Within DFT (r2SCAN), BiLi₇O₆ (space group R3) is found to have an average volume per atom of 9.8 Å^3/atom.
Within r²SCAN+rVV10, Li₂RbBr₃ (space group Cc) is found to have a heat of formation of -1.77 eV atom⁻¹.
HP-bismuth oxide was studied in hybrid DFT (HSE06), where its computed E_g^dir equals 2.63 eV. In experiments on Bi2O3 (β, tetragonal, P-421c), the band gap is 2.58 eV.
nickel trifluoride (NiF₃) (space group P312) was studied in DFT (r2SCAN), where its largest atomic magnetic moment equals 1.73 Bohr magnetons, its magnetisation μ_0M equals 0.23 T and its energy of the lowest non-ferromagnetic order relative to the ferromagnetic state equals 0.0 meV per magnetic atom.
Within PBEsol+DMFT at 600 K, NiK₂Se₂ (space group Ibam) (double counting: following, kelvin: 600) is found to have a magnetic-ion contribution to the states at the poorer edge of the DMFT gap (0 if there is no gap or a wide band sets it) of 0.0 %.
Within DFT (PBE), L12 PtCo₃ is found to have a largest atomic magnetic moment of 1.84 Bohr magnetons, a magnetisation μ_0M of 1.35 T, an absolute value of the spin polarization at E_F of 77 % and an energy of the lowest non-ferromagnetic order relative to the ferromagnetic state of 135 meV per magnetic atom. In experiments on PtCo3 (hexagonal, P63/mmc), the saturation magnetisation is 1.382 T.
SnThTe (space group P4/nmm) was studied in DFT (r2SCAN), where its average volume per atom equals 30.0 Å^3/atom.
NbTaLi₆O₈ (space group P2) was studied in DFT (r2SCAN), where its net spin moment equals 0.00 μB per atom.
Within r²SCAN+rVV10, rock-salt LiBr (space group Fm-3m) (no spin) is found to have a D_calc of 3.59 g cm⁻³ and a cohesive energy (E_coh) of 3.29 eV atom⁻¹. When LiBr (Fm-3m) is measured, the density is 3.46 g/cm³ (theoretical density) and the cohesive energy is 614 kJ/mol, or 3.18 eV per atom (heats of formation).
RhLaGe₃ (space group I4mm) was studied in the RPA on formation and cohesion (on PBEsol's orbitals), where its RPA-calculated E_form equals -0.75 eV atom⁻¹.
SnPt₂Si (space group Pmmn) (compare: mixture) was studied in DFT (PBEsol), where its PBEsol equilibrium volume equals 17.74 Å^3/atom and its E_form at the PBEsol level equals -0.628 eV atom⁻¹.
Within hybrid DFT (HSE06), zinc tin nitride (ZnSnN₂) (space group Pmc2₁) is found to have a computed E_g^dir of 1.35 eV, a D_calc of 6.56 g cm⁻³ and a formation energy with respect to competing phases of 28 meV atom⁻¹.
TaHf₂LuO₈ (space group P1) (spin polarization neglected) was studied in r²SCANh, where its computed bandgap equals 4.98 eV.
Within DFT (r2SCAN), LiAlSi3O8 (space group P1) is found to have a computed E_g^dir of 5.82 eV.
Within hybrid DFT (HSE06), SrTaO2N (space group Ima2) is found to have an average volume per atom of 13.0 Å^3/atom.
Within DFT (PBE), CaPdTe (space group Pnma) is found to have a heat of formation of -1.05 eV atom⁻¹.
Within r²SCAN+U, barium chromate (BaCrO₄) (space group I4₁/amd) is found to have a heat of formation of -2.46 eV atom⁻¹. Experiment gives BaCrO4 (Pnma) a formation enthalpy of -1446 kJ/mol (298 K).
CrLiSe₂ (space group P-3m1) was studied in DFT (PBE), where its largest atomic magnetic moment equals 2.84 Bohr magnetons, its magnetisation μ_0M equals 0.47 T and its energy of the lowest non-ferromagnetic order relative to the ferromagnetic state equals 1 meV per magnetic atom.
Within PBEsol, at 300 K with vibrations, AlInAu₂Th₂ (space group P-4m2) is found to have a V(300 K) from PBEsol including phonons of 26.04 Å^3/atom.
MgBeGe (space group P4/nmm) was studied in DFT (r2SCAN), where its heat of formation equals -0.06 eV atom⁻¹.
Within hybrid DFT (HSE06), CrNiF₆ (space group Pn-3) is found to have a computed bandgap of 2.74 eV.
NiBe2Ge (space group I4/mmm) was studied in DFT (r2SCAN), where its heat of formation equals 0.12 eV atom⁻¹.
Al₃CrO₈H₄ (space group Pm) was studied in r²SCAN+rVV10, where its net spin moment equals 0.00 μB per atom.
barium bromoiodide (BaIBr) (space group Pnma) was studied in hybrid DFT (HSE06), where its heat of formation equals -2.27 eV atom⁻¹.